First-principles data

When the (11-20) facet of TlBr (thallium monobromide) (space group P6₃/mmc) (11.2 Å film) is calculated with r2SCAN+rVV10+SOC, the electron affinity (EA) is 3.28 eV.
When the (101) facet of BaY₂O₂ (space group I4/mmm) (7.7 Å film) is calculated with r2SCAN meta-GGA, the average nearest-neighbor distance is 2.512 Å, the film thickness t from the outermost nuclear positions is 5.988 Å and the closest atom–atom distance is 2.160 Å.
We ran DFT (PBEsol) on the (100) facet of MgAg₂SiTe₄ (space group I-42m) (9.4 Å film) (remark: doubtful: the cells may differ in a second way, such as a distortion that only some of them made, so their differences needn't come from the stated change) and found that its electron affinity (EA) is 4.65 eV.
We ran HSE06 hybrid DFT on a neutral calcium vacancy (14-fold site) in Ca₅Zn₂Sb (space group Fmmm) (32-atom cell) and found that its average DOS within approximately ±0.4 eV of the Fermi level is 0.697 states/eV per atom.